DFT results

With PBEsol on r2SCAN geometries, we obtain for Co substituting for Al at the (112) antiphase boundary in RuAl (ruthenium aluminide) [Pm-3m, #221] (shift vector 1/2[11-1], laterally offset from the ideal fault structure) (remark: not checked against measurements; this method finds another magnetic state) a segregation energy (on the site nearest the fault plane, negative if bound) of -0.794 eV.